Calculations on the reaction Ru(EtCp)2 → Ru(EtCp)* + EtCp* (Ru(EtCp)2 = bis(ethylcyclopentadienyl)ruthenium) on bare amorphous HfO2 (1.19 nm² cell) with ωB97M-V//r2SCAN+rVV10 (remark: r2SCAN+rVV10 missed its lab check on barriers; a lower path may exist; crowded by its periodic images; one patch of a glass that a learned potential made) yield an activation barrier relative to the adsorbed state of 2.65 eV.
With r2SCAN+rVV10, we obtain for the reaction Ru(C5H5)(CO)2* + H2 → RuH(C5H5)(CO)2* + H* (with that H on an atom that held the fragment) on β-Si3N4(0001) with 6.0 OH and 6.0 NH per nm², carrying the product of O-H* + RuCpEt(CO)2 → O-Ru(C5H5)(CO)2* + C2H6 (1.50 nm² cell) (remark: not checked against measurements; the slab has a lower form) an activation barrier relative to the adsorbed state of 1.45 eV and a ΔE‡ relative to the separated reactants of 1.37 eV.
Calculations on the reaction [C3H2N2]H* + MoCl5 → [C3H2N2]MoCl4* + HCl at a full inhibitor layer of imidazole (bound by imidazole → C3H3N2* + ½ H2; 6.1 per nm²) on clean (110) surface of tungsten (1.48 nm² cell) with r2SCAN+rVV10 (remark: not checked against measurements; from a constrained structure, not a true saddle; the adsorbed precursor is ionized, so this holds only at about one per cell) yield an activation barrier relative to the adsorbed state of 1.95 eV.
Calculations on the reaction Si-H* + Hf(MeCp)2Me(OMe) → Si-Hf(MeCp)2(OMe)* + CH4 (Hf(MeCp)2Me(OMe) = methoxo(methyl)bis(methylcyclopentadienyl)hafnium) on NH2/H-terminated Si(100)-(2×1) (one of each per dimer, all NH2 on the same side of the dimer row) (1.18 nm² cell) with rev-vdW-DF2//r2SCAN+rVV10 (remark: r2SCAN+rVV10 missed its lab check on barriers; crowded by its periodic images) yield an activation barrier relative to the adsorbed state of 1.51 eV.
Calculations on the reaction C4H7O2* + H2 → nPrCOOH + H* at a full inhibitor layer of butanoic acid (bound by nPrCOOH → C4H7O2* + ½ H2; 5.6 per nm²) on bare TiN(100) surface (1.78 nm² cell) with rev-vdW-DF2//r2SCAN+rVV10 (remark: r2SCAN+rVV10 missed its lab check on layers' densities and losses; other bonds change too) yield an activation barrier relative to the adsorbed state of 2.49 eV, a ΔE‡ relative to the separated reactants of 2.44 eV, a ΔE_rxn (separated reactants → adsorbed products) of 1.32 eV, an overall reaction energy, separated reactants to separated products of 2.58 eV and a product desorption energy of 1.27 eV.
With r2SCAN+rVV10, we obtain for the reaction Ge-H* + MoCl5 → Ge-Cl* + MoHCl4 on Si0.5Ge0.5(100)(2×1) at 1 ML H coverage (one H on each dimer atom) (1.22 nm² cell) (remark: this method missed its lab check on barriers; one random arrangement of the alloy) an activation barrier relative to the adsorbed state of 0.63 eV and a ΔE‡ relative to the separated reactants of -0.20 eV.
Calculations on the reaction imidazole → N2C3H3* + H* (by N-H scission) on clean (0001) surface of ruthenium (1.01 nm² cell) with rev-vdW-DF2//r2SCAN+rVV10 (remark: r2SCAN+rVV10 missed its lab check on barriers) yield an activation barrier relative to the adsorbed state of 0.73 eV and a ΔE‡ relative to the separated reactants of -0.97 eV.
With r2SCAN+rVV10, we obtain for the reaction Ru(EtCp)* + H2 → RuH(EtCp)* + H* (with that H on an atom that held the fragment) on amorphous Al2O3 with 7.2 OH per nm² after the reaction O-H* + Ru(EtCp)(NC4H4) → O-Ru(EtCp)* + pyrrole (1.11 nm² cell) (remark: not checked against measurements; one patch of a glass that a learned potential made; the precursor's own reaction is doubtful; the reference surface relaxed to a lower form; the slab has a lower form) an activation barrier relative to the adsorbed state of 1.08 eV, a ΔE‡ relative to the separated reactants of 0.78 eV and a ΔE_rxn (separated reactants → adsorbed products) of 0.70 eV.
With r2SCAN+rVV10, we obtain for the reaction C4H9S* → C4H8 + SH* at a full inhibitor layer of butanethiol (bound by BuSH → C4H9S* + H*; 2.5 per nm²) on bare TiC(100) (1.21 nm² cell) (remark: this method missed its lab check on layers' densities and losses) an activation energy of 1.51 eV.
Calculations on the reaction Ru(tmm)(CO)3 → C7H5O3Ru* + H* (by C-H scission, on the surface's metal atoms; Ru(tmm)(CO)3 = tricarbonyl(trimethylenemethane)ruthenium) on Cu(100) carrying one Cl per two surface atoms in fourfold hollows, c(2×2) ordered (1.01 nm² cell) with RPBE//r2SCAN+rVV10 (remark: r2SCAN+rVV10 missed its lab check on barriers; a higher saddle may lie on the way) yield an activation barrier relative to the adsorbed state of 2.93 eV and a ΔE‡ relative to the separated reactants of 3.22 eV.
Calculations on the reaction O-H* + Hf(NEtMe)4 → O-Hf(NEtMe)3* + HNEtMe (Hf(NEtMe)4 = tetrakis(ethylmethylamido)hafnium) on (0001)-oriented 4H-SiC whose topmost Si atoms each carry one OH (1.80 nm² cell) with rev-vdW-DF2//r2SCAN+rVV10 (remark: r2SCAN+rVV10 missed its lab check on barriers; on the hexagonally stacked one of this polytype's two terraces) yield an activation barrier relative to the adsorbed state of 0.14 eV and a ΔE‡ relative to the separated reactants of -0.54 eV.
Calculations on the reaction Cl* + HfCp(NMe2)3 → NMe2* + Hf(C5H5)Cl(NMe2)2 (HfCp(NMe2)3 = (cyclopentadienyl)tris(dimethylamido)hafnium) on Cl-covered α-cristobalite SiO2(101) (Cl coverage 4.9 nm⁻²) (1.63 nm² cell) with HSE06-D3(BJ)//r2SCAN+rVV10 (remark: r2SCAN+rVV10 missed its lab check on barriers; a lower path may exist) yield an activation barrier relative to the adsorbed state of 0.94 eV and a ΔE‡ relative to the separated reactants of 0.22 eV.
Calculations on the reaction C2H3O2* → CH3* + CO2 at a full inhibitor layer of acetic acid (bound by AcOH → C2H3O2* + ½ H2; 7.2 per nm²) on clean (111) surface of platinum (1.67 nm² cell) with r2SCAN+rVV10 (remark: this method missed its lab check on layers' densities and losses; a higher saddle may lie on the way) yield an activation energy of 2.53 eV.
With rev-vdW-DF2//r2SCAN+rVV10, we obtain for the reaction Ge-H* + Si2H6 → Ge-SiH2(SiH3)* + H2 on Ge(100)-(2×1), with one H on each dimer atom (1.28 nm² cell) (remark: r2SCAN+rVV10 missed its lab check on barriers; other bonds change too) an activation barrier relative to the adsorbed state of 1.51 eV and a ΔE‡ relative to the separated reactants of 1.17 eV.
With r2SCAN+rVV10, we obtain for the reaction Ru(chd)(cymene·H)* + H2 → Ru(cymene·H)(H2)* + chd on amorphous WO3 with 4.1 OH per nm² (a model of tungsten's native oxide), carrying the product of O-H* + Ru(cymene)(chd) → O-Ru(chd)(cymene·H)* (1.46 nm² cell) (remark: not checked against measurements; a higher saddle may lie on the way; a lower path may exist; an unconfirmed saddle; one patch of a glass that a learned potential made) an activation barrier relative to the adsorbed state of 1.19 eV and a ΔE‡ relative to the separated reactants of 1.13 eV.
Calculations on the reaction MoO2(acac)* + H2 → MoHO2* + Hacac on amorphous MoO3 with 4.1 OH per nm² (a model of molybdenum's native oxide), carrying the product of O-H* + MoO2(acac)2 → O-MoO2(acac)* + Hacac (1.46 nm² cell) with optB88-vdW//r2SCAN+rVV10 (remark: not checked against measurements; from a constrained structure, not a true saddle; one patch of a glass that a learned potential made; the precursor's own reaction is doubtful) yield an activation barrier relative to the adsorbed state of 1.52 eV and a ΔE‡ relative to the separated reactants of 1.39 eV.